Simulation summary

Compound & Space group & Theory & Result \\
\hline
SnGaCuSe4 & I-4 & r2SCAN + spin-orbit coupling & valence-band split-off energy 0.20 eV; spin-splitting energy ΔE (VB) 0.00 meV; spin-orbit-induced spin splitting in the conduction band 0.00 meV; coefficient α of the linear-in-k spin splitting in the conduction band 0.19 eV Å \\
orthorhombic yttrium monoaluminate & - & r2SCAN + spin-orbit coupling & valence-band split-off energy 0.065 eV; spin-splitting energy ΔE (VB) 0.00 meV; valence-band linear Rashba/Dresselhaus spin-splitting coefficient 0.00 eV Å; spin-orbit-induced spin splitting in the conduction band 0.00 meV; coefficient α of the linear-in-k spin splitting in the conduction band 0.00 eV Å \\